DFT results

We ran HSE06 hybrid DFT on Ga₂Na₂SiSe₆ in I4/mcm, No. 140 and found that its calculated electronic band gap is 2.64 eV.

When AgAu2Sc2InO6 in C2/m is calculated with r2SCAN meta-GGA, the calculated electronic band gap is 1.98 eV.